Calculated properties

compound & symmetry & functional & remark & CBM effective mass [m₀] \\
\hline
Pb3HfZr2S9 & Cmmm & r2SCAN & - & 0.33 \\
monoclinic MoW$_{2}$S$_{5}$Se & No. 8 & PBE & doubtful & 0.57 \\